First-principles data

Within DFT (PBEsol), the beryllium cadmium zinc selenide BeCd2ZnSe4 (space group Pmm2) is found to have a formation energy of -0.60 eV per atom.